Computed values

crystal, space group, method, ab-plane electron-phonon resistivity at 300 K [micro-ohm cm], phonon-limited resistivity along the c axis at 300 K [micro-ohm cm], λep, electron mean free path λ (300 K) [nm]
Ti2Si, P-62m, PBEsol, 65.72, 12.93, 0.171, 8.377